Computed values

Task: estimate the r2SCAN meta-GGA result for the (111) surface of antifluorite Mg2Ge in Fm-3m (ending in Mg over Ge, from the bulk band edges).
Answer: E_vac − E_CBM 2.79 eV

Q: What does r2SCAN meta-GGA give for CuSc3S (001) in Cmcm (terminated by a half layer of ScCu over Sc)?
A: The work function Φ is 3.54 eV.

Task: estimate the r2SCAN meta-GGA result for a random mixed crystal of Au0.75Fe0.25 in Im-3m (remark: The cell didn't keep the structure that is given, since it was strained by 20%, so its values are those of a distorted form).
Answer: E_form 0.06 eV atom⁻¹

Task: estimate the r2SCAN meta-GGA result for the (101) surface of MnFe4SiB2 in I4/mcm (ending in Fe over Si and, on the other side, ending in B over Fe).
Answer: average surface energy 2.55 J/m2 and directionally averaged mean tensile surface stress f 2.1 N/m

Q: What does HSE06 hybrid DFT give for MgBaH4 (100) in Cmcm (terminated by MgBaH4 over MgBaH4, from the bulk band edges)?
A: The ionization potential (IP) is 3.87 eV.

Q: What does r2SCAN with HSE06 band edges give for substitutional silicon on the gallium site (Si_{Ga}) in AGGS (AgGaGeS4) in I-4 (in the growth regime where the defect forms most readily)?
A: The defect formation energy at the valence band maximum (q = +1) is -1.06 eV and the defect formation energy at the valence band maximum (q = -1) is 3.44 eV.

Task: estimate the r2SCAN+rVV10 with HSE06 band edges result for strontium on the zinc site (Sr_{Zn}) in BiZnSr2P in P2_1/m (in the growth regime where the defect forms most readily).
Answer: formation energy with the Fermi level at midgap 1.77 eV

Task: estimate the r2SCAN meta-GGA result for the (101) surface of TiIrGe in Pnma (ending in Ge over Ti).
Answer: E_surf 1.85 J/m2

Task: estimate the r2SCAN with HSE06 band edges result for substitutional potassium on the barium site (K_{Ba}) in TiBa2Si2O8 in P4bm (remark: further charges may be stable).
Answer: no. of unpaired e⁻ (charge 0) 1 and no. of unpaired e⁻ (charge -1) 0.00

Q: What does r2SCAN with HSE06 band edges give for Ca2Mg2GeSi in P4mm?
A: The p-type pinning level above the valence band edge is -0.78 eV and the n-type doping limit below the CBM is -0.56 eV.

Q: What does r2SCAN with HSE06 band edges give for interstitial Zn in Zn2SiO4 in I-42d (remark: further charges may be stable)?
A: The FWHM at 300 K of the luminescence from hole capture by a centre of charge +1 is 0.68 eV.

Task: estimate the r2SCAN meta-GGA result for a vacancy of O next to a vacancy of Y in cubic Y2O3 in Ia-3.
Answer: pair binding energy (Vac_{O}•• + Vac_{Y}′′′ → (Vac_{O}–Vac_{Y})′, energy cost of separating the pair) 2.88 eV, pair binding energy (Vac_{O}• + Vac_{Y}′′′ → (Vac_{O}–Vac_{Y})′′, energy cost of separating the pair) 1.57 eV and pair binding energy (Vac_{O}× + Vac_{Y}′′′ → (Vac_{O}–Vac_{Y})′′′, energy cost of separating the pair) 0.37 eV

Task: estimate the r2SCAN meta-GGA result for AuCa2N in Cmcm.
Answer: DOS at the Fermi level (SOC included) 0.07 per eV per atom

Task: estimate the r2SCAN+rVV10 result for the (100) surface of BiS2 in P21 (ending in S over S and BiS, from the bulk band edges).
Answer: E_vac − E_CBM 4.60 eV

Task: estimate the r2SCAN meta-GGA result for Al as a dilute alloying solute in iridium (Ir) (remark: it replaces Ir).
Answer: solution enthalpy referenced to the pure solute element -1.66 eV, enthalpy of solution at saturation 0.41 eV, volume change of the host lattice -0.7 Å³ per solute atom and maximum binding energy between the solute and a neighbouring vacancy -0.17 eV

Q: What does r2SCAN with HSE06 band edges give for substitutional nitrogen on the oxygen site (N_{O}) in alpha-tellurium dioxide (in the growth regime where the defect forms most readily)?
A: The defect formation energy at the valence band maximum (q = +3) is 0.01 eV, the defect formation energy at the valence band maximum (q = +2) is 1.05 eV, the defect formation energy at the valence band maximum (q = 0) is 3.84 eV and the defect formation energy at the valence band maximum (q = -1) is 5.08 eV.

Q: What does r2SCAN+rVV10 give for ScSr3Sb3 (010) in P2_1/c (terminated by Sb over Sr, a half layer of Sr, a half layer of Sr and ScSb2)?
A: The calculated surface gap is 1.36 eV.

Q: What does HSE06 hybrid DFT give for SnZr3O8 (001) in I-42m (terminated by 2 O over 2 Zr, from the bulk band edges)?
A: The ionization potential (IP) is 8.85 eV.

Q: What does r2SCAN meta-GGA give for Au as a dilute alloying solute in Ti2GeSi in P2_1/m (remark: it replaces Ge)?
A: The enthalpy of solution at saturation is 1.05 eV and the volume change of the host lattice is 5.9 Å³ per solute atom.

Task: estimate the r2SCAN with HSE06 band edges result for Tm on Au's site in AuOF in R-3 (in equilibrium with the phases into which the crystal would decompose).
Answer: defect formation energy at the valence band maximum (q = +2) 2.90 eV, defect formation energy at the valence band maximum (q = +1) 2.32 eV and defect formation energy at the valence band maximum (q = 0) 3.16 eV

Task: estimate the r2SCAN+rVV10 with HSE06 band edges result for Zn2HgMgSe4 in I-42m.
Answer: p-type pinning level above the valence band edge -0.02 eV and n-type doping limit below the CBM 0.12 eV

Q: What does r2SCAN+rVV10 with HSE06 band edges give for interstitial Te in rock-salt SrTe in Fm-3m (in the growth that favours it most)?
A: The defect formation energy at the valence band maximum (q = +2) is 1.83 eV, the defect formation energy at the valence band maximum (q = +1) is 1.80 eV, the defect formation energy at the valence band maximum (q = 0) is 2.12 eV, the defect formation energy at the valence band maximum (q = -1) is 5.03 eV and the defect formation energy at the valence band maximum (q = -2) is 7.60 eV.

Task: estimate the HSE06 hybrid DFT result for Si on Al's site in Ba2CaAl2As4 in C2/m.
Answer: (+1/0) charge transition level above the VBM 0.82 eV and (+1/0) charge transition level below the CBM 0.01 eV

Task: estimate the r2SCAN with HSE06 band edges result for cadmium on the rubidium site (Cd_{Rb}) in Rb2CdSe2O6 in R-3m.
Answer: FWHM at 300 K of the luminescence from hole capture by a centre of charge 0 0.63 eV